First-principles data

formula	method	remark	dTS(ad–W), shortest, lowest-barrier hop [Å]	transition-state height above the clean surface's topmost atom, for the lowest-barrier hop [Å]	Bader charge in the transition state (TS) of the easiest hop [e]	absolute Hirshfeld spin moment of the adatom at the saddle point of the easiest hop [μB]
single tungsten adatom on tungsten (110) with magnesium on a quarter of the top-layer lattice sites	r²SCAN+rVV10	the added element's arrangement is assumed	2.29	1.39	-0.40	2.02